Calculated properties

LAK on r2SCAN geometries run on non-crystalline InGaZnO4, O atom (bonded to 2 In, 1 Ga and 1 Zn; 2.59 Å from the defect) at an O vacancy (charge +2; the missing O was bonded to 2 Ga and 1 Zn; nearest metals Zn at 2.1 Å, Ga at 2.4 Å, Zn at 2.9 Å, Ga at 2.9 Å and In at 3.1 Å) (remark: such values missed their lab check; a learned potential made the glass) finished: C_Q (e²qQ/h) of ¹⁷O = -2.02 MHz
r2SCAN-D4/SMD//B3LYP-D4 run on HO2⁻-induced Ta–O scission in TaO(OH)2-OTaO(OH)2 (a cluster mimicking Ta2O5) in aqueous medium via a pathway that preserves the reagent's O–O bond, extra explicit waters: 3, etchant: 1 M, path: new group binds to the metal first (remark: this method missed its lab check; the metal has fewer neighbors than in many solids, so may react far more easily than its film; the metal may hold too few waters; ωB97M-V's barriers on metals are below measured ones; forms with a further bridge, which can be much lower, were left out) finished: largest free energy barrier at 25 °C measured from the reactants or any preceding minimum = 69.1 kJ mol⁻¹, log10 of the reaction rate per bond in 1/s from the Eyring equation at 25 °C with 1 M etchant = 0.7
r2SCAN on r2SCAN+rVV10 geometries run on 3-cation-layer free-standing (0001) slab of hexagonal wurtzite GaN (P63mc), 2×2 supercell, 3 OH⁻ adsorbed on the positive surface and as many H⁺ on the negative surface per 35 Å² cell (remark: not checked against measurements; sensitive to the arrangement of H) finished: vacuum level difference between the polar faces (positive minus negative) = 0.64 eV
HSE06 on r2SCAN geometries run on AlN in P63mc, interstitial O at the perfect basal screw dislocation, Burgers vector 1/3⟨11-20⟩, line along ⟨11-20⟩, core structure: shuffle set, in the middle of a six-membered ring, one defect per 12.4 Å of line (remark: not checked against measurements) finished: Fermi level above the bulk VBM at which the defect in the bulk changes between charge states +1 and 0 = 1.82 eV, Fermi level above the bulk VBM at which the defect in the bulk changes between charge states 0 and -2 = 3.31 eV
GGA-PBEsol run on Ca-doped polar orthorhombic HfO2 (Pca2₁) with Ca on 6.25% of cation sites and charge-compensating vacancies on 3.12% of O sites, uniform switching through the tetragonal structure, (001) film, ε_biax = -2%, one quasirandom Hf30Ca2O62 cell (remark: not checked against measurements) finished: activation barrier for ferroelectric switching = 55.3 meV per formula unit, ΔE between final and initial polarization states, E_final − E_initial, with dopants kept on their original sites = 46.2 meV per formula unit, ½ΔP on switching, c-axis component = 47.8 μC cm⁻²
PBEsol ΔSCF on HSE06 geometries run on bilayer of a-Al2O3 on top of a-InGaZnO4, In atom (bonded to 5 O at 2.11 to 2.41 Å and 1 Cl at 2.58 Å; bonded to the added Cl; 0.4 Å into the amorphous Al2O3 from the interface) at an O vacancy with added Cl (charge +1; 2.1 Å into the amorphous Al2O3 from the interface) in a stack (remark: atoms' shifts narrowly missed their lab check; one small model of the interface; includes a wider rearrangement of the stack; the band offset between the layers probably has the wrong sign) finished: ΔE_B(In 3d) referenced to the average line position inside the a-InGaZnO4 layer without the defect = 0.78 eV, initial-state contribution to the In 3d core-level shift relative to the mean line position inside defect-free amorphous InGaZnO4 = 0.73 eV, final-state contribution to the In 3d core-level shift relative to the mean line inside defect-free amorphous InGaZnO4 = 0.05 eV
ωB97M-V//r2SCAN+rVV10 run on O3 on clean tetragonal SrTiO3(001) with an outermost SrO layer, coverage 0.83 × 10¹⁴ cm⁻², molecular state (remark: the real surface's reconstruction is left out; at best metastable, as a reacted form is lower in r2SCAN+rVV10) finished: ΔE_ads (negative means binding) = -1.34 eV
r2SCAN+rVV10 run on bare Cu(111), band of the Mo-Cl stretch of Cl bonded to Mo (one mode per cell) at the reacting site after the step MoO2Cl2 → MoO2Cl* + Cl*, 0.9 nm² cell (remark: such values missed their lab check in r2SCAN+rVV10; the product may have lower forms) finished: vibrational frequency in the harmonic approximation = 420 1/cm
optB86b-vdW on r2SCAN geometries run on N3Nb4 in I4/mmm, vacancy-mediated Mg diffusion, on the Nb sublattice, in a pair with one Nb vacancy (remark: not checked against measurements) finished: solute–vacancy binding energy (positive = attractive) = 0.08 eV
HSE06 hybrid DFT run on zinc-blende GaAs in F-43m, Bi on Ga's site, net spin 1 μB at charge +1 and 0 μB at charge 0 finished: (+1/0) donor level above the valence band = 0.77 eV, (+1/0) donor level below the conduction band = 0.57 eV
CCSD(T)//PBE0-D3(BJ) run on gas-phase reaction RhHF2 → RhF + HF (remark: not checked against measurements; spin-orbit coupling is treated only roughly; a large T1 diagnostic; the program warned about an electronic state) finished: enthalpy change of the reaction at 298 K = 79.4 kJ mol⁻¹
optB88-vdW//rev-vdW-DF2 run on Al(CH3O)(CH3) adsorbed on Al-terminated D023-ZrAl3(110) (remark: the same calculation in rev-vdW-DF2 missed its lab check) finished: formation energy relative to Al(s), CH4(g), H2O(g) and H2(g) = -0.87 eV
r2SCAN meta-GGA run on ordered ZnSe0.25S0.75 in P-43m, #215, Zn-site K, ordered alloy finished: unpaired electron count at charge 0 = 1, unpaired electron count at charge -1 = 0.0
r2SCAN meta-GGA run on O vacancy with added F near the interface of SiO2 on the polar faces of 4H-SiC, 3.1 Å into a-SiO2 from interface 1 (a-SiO2 on Si-face (0001) 4H-SiC) (remark: one site in one model; shallow levels aren't counted) finished: stable charge state at the VBM of 4H-SiC = 1 e, defect charge state with the Fermi level at the conduction band edge of 4H-SiC = -1 e
transition-state theory on RPBE//r2SCAN+rVV10 run on W(110) with a terrace F coverage of 0.9 nm⁻², etch step *WOF2 + *F → WOF3(g) (the W is an adatom, and takes F from the terrace), 1.13 nm^2 surface supercell (remark: not checked against measurements; the products lie above the transition state; the saddle may be that of another motion; this method's largest rise lies between other states) finished: base-10 logarithm of the rate constant over the barrier, in s⁻¹, at 25 °C = 7.2, base-10 logarithm of the rate constant over the barrier, in s⁻¹, at 250 °C = 10.0, base-10 logarithm of the rate constant over the barrier, in s⁻¹, at 600 °C = 11.4
PBEsol ΔSCF on r2SCAN+rVV10 geometries run on hydroxylated α-Al2O3(0001) (5.1 terminal OH/nm², 5.1 bridging OH/nm²), surface O atom (bonded to 2 H and Al; donating an H bond to O; 0.1 Å below the adsorbate-free surface's top heavy atom) beside intact adsorbed aniline, coverage = 0.73/nm2 (remark: at best metastable, as a reacted form is lower; a bond of the surface opens) finished: E_B(O 1s) (adsorbate-free surface E_vac = 0, calibrated to one experimental line) = 539.20 eV, O 1s chemical shift referenced to the substrate's own O 1s line = 2.69 eV